According to r2SCAN, Zr2Nb3C2N3 (Cm) (+4.5% uniaxial strain along [100]) (remark: doubtful: it includes the strain energy of another functional's geometry) has an energy relative to the unstrained cell of 18.58 meV/atom.
According to r2SCAN, WVSe₂Te₂ (P6̄m2, No. 187) has a net moment of 0.18 μB per atom.